Computed values

r2SCAN run on Ag3Sn [#59], D0a structure, axes b < c < a, in tension along [001], other stresses relaxed finished: separation of the neighboring silver atoms pulled apart most under tensile loading to 0% strain = 3.049 Å, separation of the neighboring silver atoms pulled apart most under tensile loading to 1% strain = 3.075 Å, separation of the neighboring silver atoms pulled apart most under tensile loading to 2.5% strain = 3.120 Å, separation of the neighboring silver atoms pulled apart most under tensile loading to 5% strain = 3.200 Å, separation of the neighboring silver atoms pulled apart most under tensile loading to 7.5% strain = 3.288 Å, separation of the neighboring silver atoms pulled apart most under tensile loading to 10% strain = 3.384 Å